Computed values

According to DFT (r2SCAN), a neutral Hf_i center in Y5Hf3N8 (space group R-3m) (32-atom cell) has a density of states within about 0.4 eV of the Fermi energy of 0.209 states/eV per atom.
According to hybrid DFT (HSE06), a neutral V_S center (2-fold site) in AuSbS2 (space group P-1) (32-atom cell) has a computed maximum gap around the Fermi energy of 1.509 eV and a computed E_gap (HOMO-LUMO) of 1.509 eV.
According to hybrid DFT (HSE06), the hcp elemental tin (0001) surface (space group P6_3/mmc) (21.3 Å film) has a density of states within about 0.2 eV of the Fermi energy of 0.513 states/eV per atom.
At the DFT-PBEsol level, the (11-20) surface of Au6CuSn12 (space group R-3) (12.1 Å film) shows a computed bandgap energy of 0.00 eV.
At the DFT (r2SCAN) level, a neutral H_i center in LaAgOSe (space group P4/nmm) (32-atom cell) shows a largest host-atom relaxation distance of 0.372 Å.
At the DFT (LDA) level, a neutral Ge vacancy (site 2 of 2) in SnSi3C2Ge2 (space group P3m1) (32-atom cell, from the pure elements) (remark: doubtful: it includes the strain energy of another functional's geometry) shows a defect formation enthalpy ΔHf of 1.21 eV.
According to DFT (r2SCAN), a neutral K-on-Sn antisite (6-fold site) in KNaSn2Cl6 (space group R3) (30-atom cell, from the pure elements) (remark: doubtful: it includes the strain energy of another functional's geometry) has a defect formation enthalpy ΔHf of -1.85 eV.
At the HISS level, Zr2TiGaC (space group Cmcm) shows a density of states within about 0.4 eV of the Fermi energy of 0.500 states/eV per atom and an energy of mixing ΔE_mix (reference states: Ti3GaC and Zr3GaC, both in space group Cmcm) of 61.05 meV atom⁻¹.
At the DFT (LDA) level, Li12TaBi3O16 (space group R3m) shows a computed bandgap energy of 1.69 eV.
According to DFT (r2SCAN), Hf5In3 (space group P4/mmm) has a density of states within about 0.2 eV of the Fermi energy of 0.776 states/eV per atom.
According to r2SCAN+D4, a neutral V_B center (site 2 of 2) in Cd5B3O9Cl (space group Cm) (36-atom cell, from the pure elements) (remark: doubtful: it includes the strain energy of another functional's geometry) has a defect formation enthalpy ΔHf of 8.83 eV.
At the DFT (r2SCAN) level, La2Pd2Pt2AgGa3 (space group I2_12_12_1) (remark: doubtful: it includes the strain energy of another functional's geometry) shows an energy of mixing ΔE_mix (reference states: La2Pd4AgGa3 and La2Pt4AgGa3, both in space group P-4m2) of -8.365 meV atom⁻¹.
According to hybrid DFT (HSE06), the Hf4GaGeC2 (11-20) surface (space group P-6m2) (6.5 Å film) has a computed bandgap energy of 0.00 eV.
At the hybrid DFT (HSE06) level, the Cr2AgS4 (001) surface (space group C2/m) (10.5 Å film) (remark: doubtful) shows an electron affinity (EA) of 4.76 eV.
According to hybrid DFT (HSE06), In substituting for Zn in ZnNi2Se4 (space group I41/amd) (1 in 4) has a density of states within about 0.4 eV of the Fermi energy of 0.527 states/eV per atom.
At the hybrid DFT (HSE06) level, the (001) surface plane of distrontium silicate (Sr2SiO4) (space group Fddd) (12.9 Å film) shows an ionisation energy of 6.79 eV.
At the DFT (r2SCAN) level, silver antimony disulfide (AgSbS2) (space group P2/c) shows a formation enthalpy of -0.24 eV atom⁻¹. When AgSbS2 (phase not stated) is measured, the formation enthalpy is -103 kJ/mol (298 K, EMF).
According to hybrid DFT (HSE06), TaIr3Si2 (space group P4/mmm) has a computed bandgap energy of 0.00 eV.
At the DFT-PBEsol level, the La3Pt2Si4 (110) surface (space group C2/m) (7.8 Å film) shows a surface energy σ of 1.39 J/m2.
At the DFT-PBEsol level, the Fr2TlAlF6 (110) surface (space group Fm-3m) (12.9 Å film) shows a surface energy σ of 0.25 J/m2.
At the SG4 level, W3Cu2Al4 (space group C2/m) shows a computed bandgap energy of 0.00 eV.
At the hybrid DFT (HSE06) level, the ordered Ge0.75Si0.25 (010) surface (space group Pmm2) (13.0 Å film, hydrogen-capped) shows a computed bandgap energy of 1.00 eV.
At the DFT (LDA) level, the (110) surface of Sn3Te (space group P4/mmm) (12.3 Å film) (remark: doubtful: it includes the strain energy of another functional's geometry) shows a surface energy σ of 0.41 J/m2.
At the hybrid DFT (HSE06) level, the (11-20) surface of RbLaSe2 (space group R-3m) (17.6 Å film) shows an avg. NN distance rNN of 3.075 Å, a film thickness (nucleus to nucleus) of 15.89 Å and a min. internuclear distance of 2.863 Å.